Q: What does r²SCAN+U give for Ba3Fe2SnO9 (P-3m1)?
A: The density of states at the Fermi level with spin-orbit coupling is 0.18 per eV per atom.

Q: What does r2SCAN give for MgGaAl₂ (No. 123)?
A: The bulk modulus is 68 GPa.

Task: estimate the r2SCAN result for Li₂AgZnF₆ (No. 1).
Answer: E_f -2.4 eV atom⁻¹

Task: estimate the r2SCAN result for Cu₄ZnS₄ (No. 121).
Answer: reflectance trough wavelength 650 nm and reflectivity at the dip 1 %

Task: estimate the r2SCAN result for Ca7TaSi2N9 (P21/m).
Answer: shear modulus G 67.3 GPa, Young's modulus of elasticity 167 GPa, ν 0.24, crystallographic density Dx 4.01 g/cm3, inverse volume compressibility 108 GPa and universal anisotropy index A^U 0.35

Task: estimate the r2SCAN result for Sc₆Au₅Sn (No. 71).
Answer: n(Sn 5p) per atom summed over filled states 3.4 and barycentre of the filled part of the Sn 5p band referenced to the Fermi energy -2.95 eV

Q: What does r2SCAN give for Eu₂CdZn (No. 123)?
A: The electric field gradient (EFG) Vzz at zinc nuclei is 0.30 ×10²¹ V/m², the ηQ(Zn) is 0.00, the size of the Zn NMR quadrupolar coupling CQ is 0.873 MHz and the frequency of the uppermost Zn NQR line is 0.262 MHz.

Task: estimate the r2SCAN result for KCdIn6 (P4/mmm).
Answer: unscreened free-carrier plasma energy ħω_p 4.03 eV, minimum unscreened ħω_p over polarizations 2.47 eV, lowest bulk plasmon energy 10.29 eV, quasi-static Q_LSPR (−ε1/ε2) at 633 nm 0.40, total solar absorptance of an opaque surface 30 % and VLT (10 nm film) 23 %

Task: estimate the r²SCAN+rVV10 result for Y(HSeO₃)(SeO₃)·2H₂O (No. 19).
Answer: closest H–O contact distance 0.97 Å, closest Se–O contact distance 1.68 Å and closest Y–O contact distance 2.27 Å

Q: What does r²SCAN+rVV10 give for Y₈As₃Te₄Se (No. 166)?
A: The electric field gradient (EFG) Vzz at arsenic nuclei is -0.72 ×10²¹ V/m², the ηQ(As) is 0.26, the size of the As NMR quadrupolar coupling CQ is 5.42 MHz, the frequency of the uppermost As NQR line is 2.74 MHz, the electric field gradient (EFG) Vzz at selenium nuclei is 0.07 ×10²¹ V/m² and the ηQ(Se) is 0.00.

Task: estimate the r²SCAN+rVV10 result for Cr₂SnTe₄ (No. 227).
Answer: magnetization 0.36 T and spin polarization ratio at the Fermi level 47 %

Task: estimate the r2SCAN result for Pd₆GeAs₂ (No. 189).
Answer: ρλ figure of merit along the worst transport axis 18.0 ×10⁻¹⁶ Ω m²